Compound, Case, Functional, Remark, Result
H2O2-induced oxidation in water of the Ge–Si linkage in a Ge(SiH3)3–SiH3 cluster representing SiGe, "3 further explicit waters, etchant at 1 mol/L, one-step oxidation", LC-ωPBE-D3(BJ)/SMD//B3LYP-D4, this method missed its lab check; ωB97M-V's barriers for Ge and SiGe are far above those from measured etch rates, "Gibbs energy barrier at 25 °C (largest rise from the reactants or any minimum reached first) 141.0 kJ/mol; log10 of the Eyring rate per bond in s⁻¹ (25 °C, 1 mol/L of etchant) -11.9"
HF/HCl-induced Ge–Si scission in Ge(SiH3)(OH)2-SiH3 (a cluster mimicking SiGe) in aqueous medium, "3 further explicit waters, etchant at 1 mol/L, its parts already together, an alternative to the lowest path found, direct path with no adduct", ωB97M-V/C-PCM//B3LYP-D4, this method missed its lab check; ωB97M-V's barriers for Ge and SiGe are far above those from measured etch rates, Gibbs energy barrier at 25 °C (largest rise from the reactants or any minimum reached first) 163.1 kJ/mol